Simulation summary

Within r2SCAN, tetragonal Cd2AsBr in P-4m2 is found to have a volume of 31.0 Å³ per atom. Within r2SCAN, hexagonal ZrC in P6_3/mmc is found to have an energy of formation of -0.44 eV per atom. Experimentally, ZrC (NaCl type, Fm-3m) has a formation enthalpy of -44 kcal/mol (298 K). MgS4 in C2 was studied in r2SCAN+rVV10, where its volume equals 22.9 Å³ per atom. tetragonal Sr3(OH)2F4 in I4/mmm was studied in r2SCAN+rVV10, where its energy of formation equals -3.23 eV per atom. Within PBE, tetragonal Ag(BF4)F in P4/n is found to have a density of 3.67 g/cm³, an energy above competing phases of -22 meV/atom and a cohesive energy of 4.20 eV/atom. Within r2SCAN+rVV10, orthorhombic Cs2Te in Pnma is found to have a density of 4.48 g/cm³, an energy above competing phases of -163 meV/atom and a cohesive energy of 2.61 eV/atom. As measured, Cs2Te (Pnma) has a density of 4.3 g/cm³ (pycnometric). monoclinic AgSeO4 in C2/c was studied in r2SCAN, where its largest atomic moment equals 0.43 μB, its magnetisation equals 0.00 T and its lead of parallel spins over the best other order equals -52.9 meV per magnetic atom. Gd4PdO7 in C2/m was studied in r2SCAN, where its density equals 8.53 g/cm³, its energy above competing phases equals 49 meV/atom and its cohesive energy equals 6.50 eV/atom. Within r2SCAN+U, orthorhombic MnHfO3 in Ibca is found to have a largest atomic moment of 4.21 μB, a magnetisation of 0.00 T and a lead of parallel spins over the best other order of -12 meV per magnetic atom. Within r2SCAN+U, tetragonal BaYCo2O5 in P4mm (remark: the magnetic order is undecided) is found to have a largest atomic moment of 2.72 μB, a magnetisation of 0.23 T, a size of the spin polarisation at Fermi level of 26 % and a lead of parallel spins over the best other order of -76 meV per magnetic atom. Within r2SCAN, monoclinic Sr3Ru2O7F2 in P2/c is found to have a net moment of 0.00 μB per atom. orthorhombic BiCl3 in Pnma was studied in HSE06, where its calculated band gap equals 4.38 eV. Within r2SCAN, tetragonal GdPd2Ge2 in I4/mmm is found to have an energy of formation of -0.82 eV per atom. triclinic Mo2Si4O7(PO4)4 in P-1 was studied in r2SCAN+U, where its net moment equals 0.00 μB per atom. triclinic AgBiF9 in P1 was studied in r2SCAN, where its energy of formation equals -1.42 eV per atom. Within r2SCAN, Sr2ReTcO6 in P21/c is found to have a net moment of 0.00 μB per atom.